Hf-substituted perovskite SrTiO₃ (1 Hf on Ti sites per 4 formula units), (001)-oriented film under +1% biaxial strain, space group P1, pseudocubic setting with a ≤ b; DFT (LDA) (remark: not checked against measurements; for one orientation of the dopants; omits the quantum motion that keeps real SrTiO3 non-polar; includes local shifts around the defects); average polar shift of Ti in the a direction 0.076 Å; average polar displacement of Ti along b 0.074 Å; polar displacement parallel to c averaged over titanium sites 0.055 Å
Ba-substituted perovskite SrTiO₃ (3 Ba on Sr sites per 4 formula units), lowest arrangement found, (111) film clamped to the lattice of SrRuO3, space group Pm, pseudocubic axes a ≤ b ≤ c; DFT (LDA) (remark: not checked against measurements; for one orientation of the dopants; omits the quantum motion that keeps real SrTiO3 non-polar; includes local shifts around the defects); average polar shift of Ti in the a direction 0.037 Å; average polar displacement of Ti along b 0.044 Å; polar displacement parallel to c averaged over titanium sites 0.044 Å
Y-doped rutile TiO₂ with 2 Y replacing Ti and 1 O vacancy per 8 formula units, lowest-energy configuration found, (101) film coherently strained to IrO₂, space group P1, ideal rutile axes; r2SCAN+rVV10 (remark: not checked against measurements; the rutile cell is partly reconstructed; undoped rutile TiO2 comes out much too soft; includes local shifts around the defects); average polar shift of Ti in the a direction 0.077 Å; average polar displacement of Ti along b 0.137 Å; polar displacement parallel to c averaged over titanium sites 0.048 Å
B/F co-substituted anatase TiO₂ with 1 B on the Ti sublattice and 1 F on the O sublattice per 8 f.u., minimum-energy configuration among those examined, symmetry P1, at zero applied stress, ideal anatase axes ordered a ≤ b; DFT (LDA) (remark: not checked against measurements; includes local shifts around the defects); average polar shift of Ti in the a direction 0.006 Å; average polar displacement of Ti along b 0.010 Å; polar displacement parallel to c averaged over titanium sites 0.038 Å
rutile-based superlattice of TiO₂ and HfO₂ layered parallel to the (100) plane, 2 and 1 cation planes in turn, stress-free, space group Pnn2, the ideal rutile cell's axes; DFT-PBEsol (remark: not checked against measurements; the rutile cell can't hold a distortion that may lower it; undoped rutile TiO2 comes out much too soft); average polar shift of Ti in the a direction 0.000 Å; average polar displacement of Ti along b 0.000 Å; polar displacement parallel to c averaged over titanium sites 0.178 Å
anatase-type TiO₂ containing 2 interstitial H and 1 Ti-site Zn for every 8 formula units, minimum-energy configuration among those examined, symmetry P1, at zero applied stress, ideal anatase axes ordered a ≤ b; r2SCAN+rVV10 (remark: not checked against measurements; includes local shifts around the defects); average polar shift of Ti in the a direction 0.031 Å; average polar displacement of Ti along b 0.008 Å; polar displacement parallel to c averaged over titanium sites 0.001 Å
anatase TiO2 with 1 La for Ti and 1 Sb for Ti in 8 formula units, lowest arrangement found, stress-free, space group P1, the ideal anatase cell's axes a ≤ b; r2SCAN+rVV10 (remark: not checked against measurements; includes local shifts around the defects); average polar shift of Ti in the a direction 0.036 Å; average polar displacement of Ti along b 0.001 Å; polar displacement parallel to c averaged over titanium sites 0.047 Å
rutile TiO2 with 2 Ga for Ti and 1 O vacancy in 16 formula units, lowest arrangement found, stress-free, space group Cm, the ideal rutile cell's axes a ≤ b; DFT (LDA) (remark: not checked against measurements; functionals disagree on how polar it is; undoped rutile TiO2 comes out much too soft; includes local shifts around the defects); average polar shift of Ti in the a direction 0.014 Å; average polar displacement of Ti along b 0.014 Å; polar displacement parallel to c averaged over titanium sites 0.025 Å
anatase TiO2 with 2 Y for Ti and 1 O vacancy in 16 formula units, lowest arrangement found, stress-free, space group Pm, the ideal anatase cell's axes a ≤ b; DFT (LDA) (remark: not checked against measurements; the anatase cell is probably only metastable; functionals disagree on whether it's polar; includes local shifts around the defects); average polar shift of Ti in the a direction 0.000 Å; average polar displacement of Ti along b 0.005 Å; polar displacement parallel to c averaged over titanium sites 0.006 Å
SrTiO₃ with the perovskite structure, (111)-oriented film under +1% biaxial strain, space group P1, pseudocubic axes with a ≤ b ≤ c; DFT-PBEsol (remark: not checked against measurements; functionals disagree on how polar it is; omits the quantum motion that keeps real SrTiO3 non-polar); average polar shift of Ti in the a direction 0.075 Å; average polar displacement of Ti along b 0.065 Å; polar displacement parallel to c averaged over titanium sites 0.060 Å
anatase TiO2 with 1 Ta for Ti and 1 N for O in 16 formula units, lowest arrangement found, stress-free, space group Pm, the ideal anatase cell's axes a ≤ b; DFT-PBEsol (remark: not checked against measurements; includes local shifts around the defects); average polar shift of Ti in the a direction 0.000 Å; average polar displacement of Ti along b 0.001 Å; polar displacement parallel to c averaged over titanium sites 0.013 Å; ionic polarization calculated from formal charges 2.1 μC cm⁻²
La-doped anatase TiO₂ with 2 La substituting for Ti and 1 oxygen vacancy per 8 formula units, minimum-energy configuration among those examined, symmetry P1, at zero applied stress, ideal anatase axes ordered a ≤ b; DFT-PBEsol (remark: not checked against measurements; the anatase cell is probably only metastable; the anatase cell is partly reconstructed; an anion lies between two sites, so this means little; includes local shifts around the defects); average polar shift of Ti in the a direction 0.000 Å; average polar displacement of Ti along b 0.095 Å; polar displacement parallel to c averaged over titanium sites 0.141 Å; ionic polarization calculated from formal charges 25.6 μC cm⁻²
Al-doped rutile TiO₂ with 2 Al replacing Ti and 1 O vacancy per 16 formula units, fully strained (110) epilayer on RuO₂, lowest-energy configuration sampled, SG Cm, axes as in ideal rutile, a ≤ b; DFT-PBEsol (remark: not checked against measurements; the rutile cell can't hold a distortion that may lower it; for one orientation of the dopants; undoped rutile TiO2 comes out much too soft; includes local shifts around the defects); average polar shift of Ti in the a direction 0.044 Å; average polar displacement of Ti along b 0.044 Å; polar displacement parallel to c averaged over titanium sites 0.115 Å
rutile TiO2 with 2 Y for Ti and 1 O vacancy in 8 formula units, lowest arrangement found, stress-free, space group Imm2, the ideal rutile cell's axes a ≤ b; DFT-PBEsol (remark: not checked against measurements; undoped rutile TiO2 comes out much too soft; includes local shifts around the defects); average polar shift of Ti in the a direction 0.083 Å; average polar displacement of Ti along b 0.083 Å; polar displacement parallel to c averaged over titanium sites 0.000 Å; ionic polarization calculated from formal charges 10.3 μC cm⁻²
rutile TiO₂, fully strained epitaxial (111) film on RuO₂, monoclinic Cm phase, ideal rutile axes, a ≤ b; DFT-PBEsol (remark: not checked against measurements; its symmetry isn't settled; undoped rutile TiO2 comes out much too soft); average polar shift of Ti in the a direction 0.000 Å; average polar displacement of Ti along b 0.000 Å; polar displacement parallel to c averaged over titanium sites 0.001 Å; ionic polarization calculated from formal charges 0.1 μC cm⁻²
anatase TiO2 with 1 Mg for Ti and 1 interstitial Mg in 8 formula units, lowest arrangement found, stress-free, space group P1, the ideal anatase cell's axes a ≤ b; DFT (LDA) (remark: not checked against measurements; includes local shifts around the defects); average polar shift of Ti in the a direction 0.021 Å; average polar displacement of Ti along b 0.016 Å; polar displacement parallel to c averaged over titanium sites 0.012 Å
perovskite SrTiO₃:Ga,F (1 Ga_Ti + 1 F_O per 4 f.u.), most stable of the arrangements considered, mechanically free, symmetry Pm, pseudocubic a, b, c from shortest to longest; r2SCAN+rVV10 (remark: not checked against measurements; omits the quantum motion that keeps real SrTiO3 non-polar; includes local shifts around the defects); average polar shift of Ti in the a direction 0.010 Å; average polar displacement of Ti along b 0.000 Å; polar displacement parallel to c averaged over titanium sites 0.101 Å
(001)-oriented SrTiO₃/BaTiO₃ perovskite superlattice, 1 and 3 cation planes in turn, stress-free, space group Cm, pseudocubic axes a ≤ b; DFT-PBEsol (remark: not checked against measurements; omits the quantum motion that keeps real SrTiO3 non-polar); average polar shift of Ti in the a direction 0.089 Å; average polar displacement of Ti along b 0.089 Å; polar displacement parallel to c averaged over titanium sites 0.094 Å
perovskite SrTiO₃ with 1 N and 1 F both substituting for O per 8 formula units, stress-free P1 cell, most stable ordering found, pseudocubic frame with a ≤ b ≤ c; r2SCAN+rVV10 (remark: not checked against measurements; functionals disagree on how polar it is; its symmetry isn't settled; omits the quantum motion that keeps real SrTiO3 non-polar; includes local shifts around the defects); average polar shift of Ti in the a direction 0.014 Å; average polar displacement of Ti along b 0.007 Å; polar displacement parallel to c averaged over titanium sites 0.062 Å
perovskite SrTiO3 with 3 Ba for Sr in 4 formula units, lowest arrangement found, (001) film clamped to the lattice of SrMoO3, space group Pm, pseudocubic axes a ≤ b; r2SCAN+rVV10 (remark: not checked against measurements; for one orientation of the dopants; omits the quantum motion that keeps real SrTiO3 non-polar; includes local shifts around the defects); average polar shift of Ti in the a direction 0.073 Å; average polar displacement of Ti along b 0.073 Å; polar displacement parallel to c averaged over titanium sites 0.116 Å
perovskite SrTiO₃:Ga,F (1 Ga_Ti + 1 F_O per 8 f.u.), most stable of the arrangements considered, mechanically free, symmetry Pm, pseudocubic a, b, c from shortest to longest; DFT-PBEsol (remark: not checked against measurements; its symmetry isn't settled; omits the quantum motion that keeps real SrTiO3 non-polar; includes local shifts around the defects); average polar shift of Ti in the a direction 0.011 Å; average polar displacement of Ti along b 0.000 Å; polar displacement parallel to c averaged over titanium sites 0.090 Å
perovskite CaTiO3 with 3 Zr for Ti in 8 formula units, one quasi-random cell, stress-free, space group P1, pseudocubic axes a ≤ b ≤ c; r2SCAN+rVV10 (remark: not checked against measurements; includes local shifts around the defects); average polar shift of Ti in the a direction 0.059 Å; average polar displacement of Ti along b 0.022 Å; polar displacement parallel to c averaged over titanium sites 0.041 Å
anatase TiO2 with 4 Ta for Ti and 1 Ti vacancy in 12 formula units, lowest arrangement found, stress-free, space group P1, the ideal anatase cell's axes a ≤ b; DFT-PBEsol (remark: not checked against measurements; includes local shifts around the defects); average polar shift of Ti in the a direction 0.015 Å; average polar displacement of Ti along b 0.008 Å; polar displacement parallel to c averaged over titanium sites 0.034 Å; ionic polarization calculated from formal charges 1.1 μC cm⁻²
rutile TiO2 with 1 Zr for Ti in 8 formula units, (110) film at +2% biaxial strain, space group Cm, the ideal rutile cell's axes a ≤ b; r2SCAN+rVV10 (remark: not checked against measurements; functionals disagree on how polar it is; for one orientation of the dopants; its symmetry isn't settled; undoped rutile TiO2 comes out much too soft; includes local shifts around the defects); average polar shift of Ti in the a direction 0.004 Å; average polar displacement of Ti along b 0.004 Å; polar displacement parallel to c averaged over titanium sites 0.001 Å
(111)-oriented SrTiO₃/SrZrO₃ perovskite superlattice, 2 and 2 cation planes in turn, stress-free, space group Pc, pseudocubic axes a ≤ b ≤ c; r2SCAN+rVV10 (remark: not checked against measurements; omits the quantum motion that keeps real SrTiO3 non-polar); average polar shift of Ti in the a direction 0.017 Å; average polar displacement of Ti along b 0.006 Å; polar displacement parallel to c averaged over titanium sites 0.006 Å; ionic polarization calculated from formal charges 0.3 μC cm⁻²
Bi-doped rutile TiO₂ with 2 Bi replacing Ti and 1 O vacancy per 8 formula units, lowest-energy config. found, stress = 0, SG Cm, ideal rutile axes, a ≤ b; r2SCAN+rVV10 (remark: not checked against measurements; undoped rutile TiO2 comes out much too soft; includes local shifts around the defects); average polar shift of Ti in the a direction 0.112 Å; average polar displacement of Ti along b 0.112 Å; polar displacement parallel to c averaged over titanium sites 0.100 Å
Sr/F co-substituted rutile TiO₂ (1 Ti-site Sr and 2 O-site F per 16 f.u.), most stable ordering identified (P1), optimized at zero stress, undistorted rutile axes labeled so that a ≤ b; r2SCAN+rVV10 (remark: not checked against measurements; the rutile cell can't hold a distortion that may lower it; undoped rutile TiO2 comes out much too soft; includes local shifts around the defects); average polar shift of Ti in the a direction 0.013 Å; average polar displacement of Ti along b 0.029 Å; polar displacement parallel to c averaged over titanium sites 0.007 Å; ionic polarization calculated from formal charges 6.4 μC cm⁻²
perovskite CaTiO3 with 1 Y for Ti and 1 Ta for Ti in 8 formula units, lowest arrangement found, stress-free, space group P1, pseudocubic axes a ≤ b ≤ c; DFT-PBEsol (remark: not checked against measurements; includes local shifts around the defects); average polar shift of Ti in the a direction 0.003 Å; average polar displacement of Ti along b 0.045 Å; polar displacement parallel to c averaged over titanium sites 0.012 Å
Sr-doped anatase TiO₂ with 1 Sr substituting for Ti and 1 oxygen vacancy per 16 formula units, stress-free Pm cell, most stable ordering found, in the frame of the ideal anatase cell with a ≤ b; DFT (LDA) (remark: not checked against measurements; includes local shifts around the defects); average polar shift of Ti in the a direction 0.013 Å; average polar displacement of Ti along b 0.000 Å; polar displacement parallel to c averaged over titanium sites 0.035 Å
(001)-oriented SrTiO₃/SrHfO₃ perovskite superlattice, 1 and 1 cation planes in turn, stress-free, space group Pc, pseudocubic axes a ≤ b; DFT-PBEsol (remark: not checked against measurements; its symmetry isn't settled; omits the quantum motion that keeps real SrTiO3 non-polar); average polar shift of Ti in the a direction 0.112 Å; average polar displacement of Ti along b 0.112 Å; polar displacement parallel to c averaged over titanium sites 0.011 Å
rutile TiO2 with 1 Sr for Ti and 2 F for O in 8 formula units, lowest arrangement found, stress-free, space group Imm2, the ideal rutile cell's axes a ≤ b; DFT (LDA) (remark: not checked against measurements; undoped rutile TiO2 comes out much too soft; includes local shifts around the defects); average polar shift of Ti in the a direction 0.014 Å; average polar displacement of Ti along b 0.014 Å; polar displacement parallel to c averaged over titanium sites 0.000 Å; ionic polarization calculated from formal charges 4.4 μC cm⁻²
perovskite CaTiO₃:La,Al (3 La_Ca + 3 Al_Ti per 8 f.u.), single stress-free SQS cell, P1, axes apc ≤ bpc ≤ cpc; r2SCAN+rVV10 (remark: not checked against measurements; the perovskite cell's tilts and polarity may come from its cation order; includes local shifts around the defects); average polar shift of Ti in the a direction 0.000 Å; average polar displacement of Ti along b 0.024 Å; polar displacement parallel to c averaged over titanium sites 0.047 Å